Calculations on SrZnO2 [Pnma] with r2SCAN yield a formation energy of -2.35 eV per atom. Calculations on Y8ZnAl2 [C2/m] with PBEsol yield a formation energy of -0.19 eV per atom.